Simulation summary

## CH$_3$C(CH$_2$)CH$_2$ on the Al/Cu-terminated (101) facet of the θ phase of CuAl$_2$
RPBE//rev-vdW-DF2 results
remark: the same calculation in rev-vdW-DF2 missed its lab check; the surface itself rearranges
formation energy referenced to gas-phase CH$_4$ and H$_2$: 4.27 eV

## anatase polymorph of TiO$_2$ doped substitutionally with 1 La (for Ti) and interstitially with 1 Li per 16 formula units, most stable ordering identified (P1), optimized at zero stress, undistorted anatase axes labeled so that a ≤ b, single-domain state at 0 K and fixed strain
GGA-PBEsol results
remark: the same calculation in r2SCAN+rVV10 missed its lab check; the cell is polar, so this may be a frozen ferroelectric's response
large-signal permittivity along b over ±1 MV/cm: 55.2
induced polarization ΔP$_b$ at 1 MV/cm (E ∥ b, polarity with the weaker response): 4.76 μC/cm2
volumetric capacitive energy density at 1 MV cm⁻¹ along b, for the field sign giving the smaller induced polarization: 2.37 J/cm³
P(1 MV/cm) − P(0) along the softer sense of b: 4.83 μC/cm2
ESD at 1 MV/cm along b (softer bias polarity): 2.40 J/cm³

## Ta substituted at the Hf position in non-crystalline Hf$_{41}$Si$_{11}$N$_{48}$, mean across local environments, one per site
r2SCAN meta-GGA results
remark: a learned potential made the glass
Bader charge of Ta: 1.84 e
V$_B$(Ta): 13.4 Å³
μ(Ta): 0 Bohr magnetons
NN distance around Ta: 2.07 Å

## S substituting for Cu at the metastable form of the coincidence interface of Al-terminated θ-CuAl2(001) with N-terminated WC-type TaN(0001), substituting on the most open Cu site, one solute atom per 1.08 nm², matched at 3:15 surface cells, rotated by 15°, TaN strained by 0.1% and -3.7%
r2SCAN meta-GGA results
remark: not checked against measurements; an idealized interface, with no sites tried inside the TaN; the clean interface may be only metastable; a lower structure may exist; the solute relaxes over 1 Å off that site
segregation energy from its most stable form, off the lattice sites beside an empty Cu site, in bulk CuAl2 (negative if bound): -1.34 eV

## monoclinic ZrO$_2$ (P2$_1$/c), Ga-on-Zr substitution next to a Nb-on-Zr substitution, charge +1, spin 1/2, about C1 symmetry, nucleus: O with 3 Zr at 2.04 to 2.18 Å, 2.94 Å from the atom with the most spin
HSE06 hybrid DFT results
remark: a lower, rearranged state exists
¹⁷O principal hyperfine coupling constant (smallest in magnitude): 0.29 MHz
oxygen-17 hyperfine interaction tensor eigenvalue with the middle absolute value: 0.58 MHz
largest-magnitude principal value of the ¹⁷O hyperfine tensor: -12.0 MHz
core spin-polarisation contribution to A$_{iso}$(¹⁷O): 3.36 MHz

## Ti diffusion along the Σ11 [1$\bar{1}$0] symmetric tilt boundary with a (113) boundary plane in fcc Ir
RPBE results
remark: the same calculation in r2SCAN missed its lab check
energy of substitutional Ti above the most favourable Ti configuration there: 0.00 eV
relative energy of the substitutional Ti–vacancy pair on Ir sites, referenced to the most stable Ti state there: 1.19 eV

## wurtzite BeO (P63mc), B on Be's site, net spin 1 μB at charge 0 and 0 μB at charge -1
r2SCAN + one-dimensional multiphonon theory with HSE06 coupling results
remark: one charge is never the lowest (negative U); such values missed their lab check badly, and real capture can be far faster
σ$_n$(T = 300 K) for direct multiphonon capture of an electron at a defect of charge 0: 9.7e-15 cm²

## CH$_3$CH(CH$_3$)OH* → CH$_3$C(CH$_3$)OH* + H*, Rh(111), 2.5 Me-amd nm⁻² precoverage, 1.57 nm² cell, Me-amd: N,N'-dimethylacetamidinate
harmonic transition-state theory on optB88-vdW//rev-vdW-DF2 results
remark: the same calculation in rev-vdW-DF2 missed its lab check on clean surfaces' barriers; any barrier to entering the layer is left out; may be too fast, as any rise to the separated fragments isn't counted
log10 γ (reaction probability per gas-phase collision with the surface, no blocking by the layer, 300 °C): -4.5